formula & space group & case & method & remark & result \\
\hline
orthorhombic ReMo3S8 & Pmm2 & - & r2SCAN+rVV10 & - & density of states within about 0.4 eV of the Fermi energy 0.233 states/eV per atom \\
(11-20)-oriented trigonal B2PSb surface & P3m1 & 6.9 Å thick film & HSE03 & - & calculated minimum direct band gap 1.356 eV \\
high-temperature clinoenstatite (MgSiO3) & C2/c & (001) surface, 9.8 Å film & DFT-LDA & doubtful: it includes the strain energy of another functional's geometry & surface formation energy 1.31 J m-2 \\
MoNbS2Se2 & P-6m2 & neutral Mo vacancy, 24-atom cell, from the pure elements & PET-OMAD-S (machine-learned potential) & doubtful: it includes the strain energy of another functional's geometry & formation energy E_f 6.30 eV \\
(1 1 0)-oriented zinc blende SiC surface & - & 7.7 Å layer with hydrogen surface passivation & DFT (PBE) & - & electron affinity χ 3.03 eV \\
rhombohedral GaSbP6 & R3m & - & PET-OMAD-S (machine-learned potential) & without LO-TO splitting & ω_max(Γ) 390 cm-1 \\
(11-20)-oriented hexagonal TaC surface & P6_3/mmc & 7.4 Å thick film & DFT (PBE) & - & ⟨dNN⟩ 2.103 Å; slab thickness between the outermost nuclei 5.682 Å; minimum interatomic distance 2.090 Å \\
monoclinic Sn2SSe3 & Pc & ultrathin sheet, layer count 2 & HSE06@PBE & - & calculated minimum direct band gap 1.558 eV \\
Tc & - & slab model of the (0001) surface, thickness t ≈ 9 Å & DFT-LDA & - & density of states within about 0.2 eV of the Fermi energy 0.727 states/eV per atom \\
AuIn2Sn2 & Aea2 & - & DFT (PBEsol) & - & formation energy -0.13 eV per atom \\
monoclinic Hf2S3Se & Cm & - & r2SCAN+D3(BJ)+SOC & - & formation energy -1.80 eV per atom \\
TiTaSi4 & C2 & Sb substituting for Si (site 1 of 4), 1 in 20 & r2SCAN meta-GGA & - & lattice parameter a 3.564 Å; b 14.01 Å; cell length c 3.582 Å; mean dopant–neighbour distance over the 8 closest atoms 2.778 Å; volume change per atom 3.013 % \\